Computed values

Q: What does ωB97M-V//ωB97X-D3(BJ) give for the reactant complex of the gas-phase oxidative addition RhCl(PF3) + H2 → RhH2Cl(PF3) (triplet) (remark: not checked against measurements)?
A: The H_rel (298 K, separated reactants as zero) is -16.1 kJ/mol.